At the r2SCAN+rVV10 level, AgCu2AsS4(230) (Pmn21, #31) (remark: perhaps lowered by a distortion) shows a specific surface energy of 0.44 J/m^2.

At the r2SCAN level, the (116) surface of D022 VPd3 (I4/mmm) shows a specific surface energy of 1.90 J/m^2.

According to PBEsol, Ti3NbCo8Al4(110) (Pm-3m, #221) has a specific surface energy of 2.37 J/m^2.

At the r2SCAN level, NiZnP2(11-22) (P-3m1, #164) (non-spin-polarized) shows a specific surface energy of 0.67 J/m^2.

According to r2SCAN, CuZnGaS3(100) (P21, #4) has a specific surface energy of 0.43 J/m^2.

According to r2SCAN+rVV10, the (401) surface of BiPa2S6 (C2/m) has a specific surface energy of 0.33 J/m^2.

At the r2SCAN level, Ca3YAlTi3O12(112) (P1, #1) shows a specific surface energy of 1.39 J/m^2.

At the r2SCAN level, LiLa2YHfTiO9(10-2) (P-1, #2) shows a specific surface energy of 1.28 J/m^2.

At the r2SCAN level, Ba3Sc4O9(10-12) (P-31c, #163) shows a specific surface energy of 1.12 J/m^2.

At the r2SCAN+rVV10 level, Bi4As2Se3(0001) (P-3m1, #164) shows a specific surface energy of 0.16 J/m^2.

At the r2SCAN level, MnNbN(001) (P4/nmm, #129) shows a specific surface energy of 1.29 J/m^2.

At the r2SCAN level, the (10-1) surface of Na2Se2O7 (C2/c) shows a specific surface energy of 0.20 J/m^2.

According to r2SCAN, La2TiNbO3N3(02-21) (R3, #146) has a specific surface energy of 1.41 J/m^2.

At the r2SCAN level, La2Be2GeSi(11-24) (P-6m2, #187) shows a specific surface energy of 1.30 J/m^2.

According to r2SCAN, LaMoN3(11-20) (R-3, #148) has a specific surface energy of 0.78 J/m^2.

At the r2SCAN level, MnS(121) (Ibam, #72) (remark: perhaps lowered by a distortion) shows a specific surface energy of 0.51 J/m^2.